Calculated properties

tetragonal CaMgGe2Al (space group I-4m2, #119)
functional: PBEsol
volume per atom: 21 Å³ per atom

tetragonal Hf4SiP (space group I422, #97)
functional: r²SCAN
mass per unit volume: 11.86 g/cm^3
mean nearest-neighbour distance: 2.703 angstrom
a: 6.451 angstrom
lattice parameter c: 5.199 angstrom
⟨d_NN⟩ (Si site, 10-fold coordination): 2.724 angstrom